DFT results

With r2SCAN, we obtain for MgNi4Rh (space group F-43m) a volume-normalized absorption cross section of a small nanosphere in water (400–700 nm) of 13 μm²/μm³ and a volume-normalized absorption cross section of a small nanosphere in water (700–1350 nm) of 4.8 μm²/μm³.